crystal, space group, system, functional, result
ordered Mg1.5Zn0.5IrSi, P3m1, "Cu(Mg) center (next to 4 Ir, 4 Mg and 3 Si), substituted fraction x = 1/12", DFT (PBEsol), average DOS within approximately ±0.4 eV of the Fermi level 0.302 states/eV per atom
ordered LaIr2As0.5P1.5, P-4m2, -, MS0, average DOS within approximately ±0.4 eV of the Fermi level 0.456 states/eV per atom
Ti2AgAl3, P3m1, "Hf substituting for Ti (site 2 of 2), 1 in 8", HSE12s, average DOS within approximately ±0.4 eV of the Fermi level 0.474 states/eV per atom
ScPd2Ni, P4/mmm, "Ni(Sc)^{×} center, 32-atom supercell", DFT (PBEsol), average DOS within approximately ±0.4 eV of the Fermi level 0.962 states/eV per atom; spin polarisation of the electronic states near the Fermi level -29.60 %; net spin magnetic moment per cell 4.785 μ_B; largest local spin magnetic moment μ_spin 0.875 μ_B